First-principles data

r2SCAN+rVV10 run on hydroxylated (101) face of α-cristobalite SiO₂ with 4.9 OH nm⁻² present as single silanols, band of the O-H stretch of OH bonded to Hf (the highest in wavenumber of 3 such; one mode per cell) at the reacting site before the step Hf-O-H* + TiCl4 → Hf-O-TiCl3* + HCl (earlier: HfCl4 binds at O-H and loses Cl as HCl, then H2O replaces the grafted group's Cl with OH, releasing HCl (three times)), 1.6 nm² cell (remark: such values missed their lab check in r2SCAN+rVV10) finished: harmonic frequency = 3928 cm-1, anharmonic vibrational frequency in the Morse approximation = 3743 cm-1, ω_harm (D in place of H) = 2864 cm-1
r2SCAN+rVV10//rev-vdW-DF2 run on decomposition of surface-bound CHCF₂ to surface-bound CCF₂ and hydrogen adatom on Rh(100) (remark: the same calculation in rev-vdW-DF2 missed its lab check) finished: activation energy (Ea) relative to the adsorbed reactant state = 0.34 eV
rev-vdW-DF2 run on amorphous InGaZnO4 with 6.9 OH per nm², band of the O-H stretch of weakly hydrogen-bonded OH bonded to Ga (one mode per cell) at the reacting site after the step O-HfCl3* + H2O → O-HfCl2(OH)* + HCl (earlier: HfCl4 binds at O-H and loses Cl as HCl), 1.2 nm² cell (remark: such values missed their lab check in r2SCAN+rVV10; one small patch, and a learned potential made the glass; other bonds also changed, which the equation doesn't show; the product may have lower forms) finished: harmonic frequency = 3551 cm-1
r2SCAN+rVV10 run on shorted capacitor of tetragonal (P4mm) PbTiO₃ (001) on SrO-ended SrRuO₃(001) and under Pd(001), 17 cation planes thick, ending in TiO2, cubic perovskite SrRuO3 and fcc Pd strained to fit the film, abrupt single-domain model, polarized toward the top interface (remark: not checked against measurements; sensitive to spin; a band edge is near the Fermi level in r2SCAN+rVV10, so carriers may spill into the film) finished: electric displacement field at the center of the film = 40.7 μC/cm²
HISS + one-dimensional multiphonon theory with HSE06 coupling run on HfZrO₄ [Pc, #7], O vacancy neighboring an interstitial H atom, on the O site with 2 Hf + 2 Zr neighbours at a mean 2.19 Å, net spin 1 μB at charge 0 and 0 μB at charge -1, in a metastable form at charge 0 (remark: one charge is never the lowest (negative U); one vibration describes it poorly; near or past the s-wave limit, so it only shows fast capture; such values missed their lab check badly, and real capture can be far faster) finished: σn (direct multiphonon, 300 K, q = 0) = 9.3e-14 cm²
r2SCAN ΔSCF on r2SCAN+rVV10 geometries run on bare Si(111), with adatoms and rest atoms (2×2), S atom (in C2H5S; bonded to C, and to Si of the surface) of reacted EtSH (split into C2H5S (on Si) and H (on Si)), coverage 0.65 per nm² (remark: not checked against measurements; the real surface's full reconstruction is left out; other products may be lower) finished: ΔEB(S 2p3/2) relative to S bound to H and C in C₂H₅SH(g) = -2.41 eV, initial-state part of the S 2p3/2 shift (relative to S bonded to H and C in gaseous EtSH) = 0.27 eV, final-state (screening) part of the S 2p3/2 shift (relative to S bonded to H and C in gaseous EtSH) = -2.68 eV
RPBE ΔSCF on r2SCAN+rVV10 geometries run on clean W(110), O atom (in C4H10O2P; bonded to H and P, and to W of the surface) of reacted BuPO3H2 (split into C4H10O2P (on W) and OH (on W)), coverage 0.67 per nm² (remark: not checked against measurements; other products may be lower) finished: core-level O 1s binding-energy shift (relative to O bonded to H and P in gaseous BuPO3H2, after adding the adsorbate-free surface's work function) = -1.65 eV
HSE06 on r2SCAN+rVV10 geometries run on AbbA/BaC-stacked PtSSe over GaS (Se, Pt and S planes from the bottom up), sites lettered from the bottom, anions in capitals, strained to a common lattice (remark: not checked against measurements) finished: VBM energy at 0.03 of the way from Γ to K, with the vacuum level above the slab set to zero = -6.914 eV, layer-projected weight of the valence band maximum (VBM) on layer 1 from the bottom = 0.00 %, layer-projected weight of the valence band maximum (VBM) on layer 2 from the bottom = 100 %, EC − E_vac,top at 0.77 of the Γ→K path = -4.650 eV, CBM weight on layer 1 from the bottom = 1 %, CBM weight on layer 2 from the bottom = 99 %
LAK on r2SCAN geometries run on amorphous In-Ga-Zn oxide (In:Ga:Zn = 1:3:6), O atom (bonded to 1 Ga and 3 Zn; 3.43 Å from the defect) at interstitial H (charge -1; as a hydroxyl; nearest metals Ga at 2.3 Å, Zn at 2.3 Å, Zn at 2.6 Å, Zn at 2.7 Å and Zn at 2.8 Å) (remark: such values missed their lab check; a learned potential made the glass; metals trap two of the electrons, and in HSE06 such forms are almost never as stable as charge +1) finished: ¹⁷O NMR quadrupolar coupling parameter C_Q = 2.42 MHz
r2SCAN+rVV10 run on Cl/Ru(101̄0) with 17.4 Cl atoms nm⁻² adsorbed on the originally clean surface, 0.92 nm² cell (remark: a rebuilt layer, which a real surface needn't reach; its electronic state is in doubt; r2SCAN+rVV10's magnetism here may be an artefact) finished: number of broken back bonds per cell = 16
ωB97M-V//ωB97X-D3(BJ) run on gaseous Ni(EtCp)(CH3) finished: 2S + 1 of the lowest-energy spin state = 3
r2SCAN meta-GGA run on amorphous In-Ga-Zn oxide (In:Ga:Zn = 3:2:1), O atom (bonded to 2 Ga and 2 Zn; 2.31 Å from the defect) at an O vacancy (charge +2; the missing O was bonded to 2 In, 1 Ga and 1 Zn; nearest metals In at 2.3 Å, In at 2.3 Å, Ga at 2.3 Å, Zn at 2.4 Å and Ga at 3.6 Å) (remark: not checked against measurements; a learned potential made the glass; includes a lasting rearrangement of the glass; without the cell's charged background, about 0.2 eV higher per unit of positive charge; with the core hole its sign may differ) finished: initial-state O 1s core-level shift (CLS) from the mean O binding energy in the defect-free film = 1.27 eV, initial-state O 1s core-level shift (CLS) from the same atom's binding energy in the pristine structure = 0.87 eV